ωB97X-D3(BJ) predicts that the transition state of the gas-phase ligand exchange MoH(O)2Br + AlH3 → MoH2(O)2 + AlH2Br (singlet path, step 2 of 2) has a Mo-Br internuclear distance for the bond broken in going from reactants to products of 2.51 angstrom, a MBO(Mo–Br) for the bond broken during the reaction of 0.98, an Al-H internuclear distance for the bond broken in going from reactants to products of 4.17 angstrom, a MBO(Al–H) for the bond broken during the reaction of 0.00, a Mo-H internuclear distance for the bond formed in going from reactants to products of 1.66 angstrom and a Mayer bond order of the new Mo–H bond made by the reaction of 0.94. ωB97X-D3(BJ) gives gas-phase ligand exchange between MoO2Br2 and GeH4 to form MoH(O)2Br and GeH3Br an internuclear separation of the reacting Mo–Br bond in the first reactant of 2.38 angstrom, a Mayer bond order of the reacting Mo-Br bond in the first reactant of 1.03, a first reactant's Hirshfeld charge on molybdenum of 0.83 e, a d(Ge–H) of the reacting bond in the second reactant of 1.53 angstrom, a Mayer bond order (MBO) of the reactive Ge–H bond in the second reactant of 0.96 and a net atomic charge of Ge in the second reactant from Hirshfeld analysis of 0.24 e.